Computed values

Crystal; Space group; Theory; Bulk modulus [GPa]
NiPt; Pmma; DFT-r2SCAN; 221
Sc8Fe3Ru4; Pm-3m; DFT-PBEsol; 122
NiAl2Cl8; C2/c; r2SCAN+U+rVV10; 13
B2BeN2; R-3m; DFT-r2SCAN; 301
FeIrMn; Imm2; DFT-r2SCAN; 178
BeF4Li2; Fd-3m; DFT-r2SCAN; 87
Cu2O7P2; Fdd2; DFT-r2SCAN; 122
Ca2ZrCrC2N2; P63/mmc; DFT-r2SCAN; 157
Bi4Ca3Mn4Te; R-3m; r2SCAN+rVV10; 43
CuMn3O4; Cmmm; r2SCAN+U; 150
C4CaFe2O12; P-1; r2SCAN+U; 67
ScTiOsO6; P1; r2SCAN+U; 126
CrRu4; R-3m; DFT-r2SCAN; 264
F6MnTc; P2/c; r2SCAN+U; 22
AlBi4In3; P-43m; r2SCAN+rVV10; 40
MnVO4; P21; r2SCAN+U; 100
InTi; P4/mmm; DFT-PBEsol; 110
Ga3MoO6; R-3; r2SCAN+U; 225
Cl3FeOZn; P2_1; r2SCAN+U+rVV10; 14
FeMoSi; Cmcm; DFT-r2SCAN; 238
Gd3Al5O12; Ia-3d; DFT-r2SCAN; 185
FeIrRu; P3m1; DFT-r2SCAN; 272
KSbF6; Fm-3m; DFT-r2SCAN; 16
NbNiSi; Cmcm; DFT-r2SCAN; 228